DFT results

tetragonal YSi2TaO8 in I-4m2 by PBEsol → elastic tensor component C33 485.5 GPa, elastic tensor component C44 94.33 GPa, Poisson's ratio ν_H in the Hill approximation 0.302, speed of sound (longitudinal, polycrystalline) 7.809 km/s, speed of sound (shear waves, polycrystal) 4.160 km/s, Debye temperature (elastic) 622.2 K
tetragonal Y2Ba2Ge2O in I4/mmm by r²SCAN → formation enthalpy -1.57 eV/atom